DFT results

According to DFT (PBE), orthorhombic Zr₂TiC₃ (Immm) has a density of states within about 0.2 eV of the Fermi level of 0.153 states/eV per atom.
At the r2SCAN meta-GGA level, rocksalt GeSe shows a shear modulus (Hill average) of 48.93 GPa, a Young's modulus (Hill average) of 116.5 GPa, an elastic constant C11 of 174.5 GPa, an elastic constant C12 of 6.97 GPa, an elastic constant C44 of 33.62 GPa and a Poisson's ratio (Hill average) of 0.191.